Computed values

| formula | case | functional | remark | surface-normal component of the infrared intensity per cell [km/mol] |
|---|---|---|---|---|
| α-cristobalite SiO2(101) with a single-silanol density of 4.9 nm⁻² | band of the symmetric Hf-O stretch of O bonded to C and Hf (mixed with the O-C stretch of CH3 bonded to O; one mode per cell) at the reacting site after the step O-Hf(OMe)3* + H2S → O-Hf(OMe)2(SH)* + MeOH (earlier: Hf(OMe)4 monomer binds at O-H and loses OMe as MeOH), 1.6 nm² supercell | r²SCAN+rVV10 | not checked against measurements; the product may have lower forms; less sure, as it couples to atoms that were held | 12 |